2-atom Nb nanocluster on a single-layer 1T-HfS2 nanosheet, minimum-energy configuration found, non-reacted with the surface by rev-vdW-DF2 (remark: the same calculation in r2SCAN+rVV10 missed its lab check; the program warned about an electronic state) → E_b/n relative to isolated gas-phase atoms (positive = bound) 5.18 eV
adsorbed Ni3 cluster on an α-cristobalite SiO2(101) slab with areal densities of 2.4 nm⁻² for OSi(CH3)3 and 2.4 nm⁻² for OH, minimum-energy configuration found, non-reacted with the surface by rev-vdW-DF2 (remark: the same calculation in r2SCAN+rVV10 missed its lab check; an atom lies within the surface; rests on an intact structure that is metastable against reacting with the surface; the program warned about an electronic state) → E_b/n relative to isolated gas-phase atoms (positive = bound) 2.46 eV
adsorbed molybdenum cluster of 2 atoms on clean monoclinic WO3(001), minimum-energy configuration found, non-reacted with the surface by HSE06+D3(BJ)//r²SCAN+rVV10 (remark: the same calculation in r2SCAN+rVV10 missed its lab check; may include a change of the surface itself) → E_b/n relative to isolated gas-phase atoms (positive = bound) 3.49 eV
Nb_2 on clean W-terminated WC(0001), minimum-energy configuration found, non-reacted with the surface by PBEsol (remark: the same calculation in r2SCAN+rVV10 missed its lab check; the program warned about an electronic state) → E_b/n relative to isolated gas-phase atoms (positive = bound) 6.82 eV
a 2-atom Ti cluster on hydroxylated α-Al2O3(0001), with 15.3 bridging OH per nm², lowest form found, including any reaction with the surface by HSE06+D3(BJ)//r²SCAN+rVV10 (remark: the same calculation in r2SCAN+rVV10 missed its lab check; it reacts with the surface, and a lower structure may well be missing) → E_b/n relative to isolated gas-phase atoms (positive = bound) 4.60 eV
a 4-atom Sn cluster on bare Ge(100), with buckled dimers (p(2×2)), lowest form found, unreacted with the surface by rev-vdW-DF2 (remark: the same calculation in r2SCAN+rVV10 missed its lab check; the program warned about an electronic state; the flat form isn't level) → E_b/n relative to isolated gas-phase atoms (positive = bound) 3.42 eV
Pt4 cluster adsorbed on clean RuAl(110), minimum-energy configuration found, non-reacted with the surface by PBEsol (remark: the same calculation in r2SCAN+rVV10 missed its lab check; a larger cell may hold a lower, longer shape; the program warned about an electronic state) → E_b/n relative to isolated gas-phase atoms (positive = bound) 6.29 eV
Sn4 cluster adsorbed on clean TiC(100), minimum-energy configuration found, non-reacted with the surface by PBEsol (remark: the same calculation in r2SCAN+rVV10 missed its lab check; the program warned about an electronic state) → E_b/n relative to isolated gas-phase atoms (positive = bound) 4.02 eV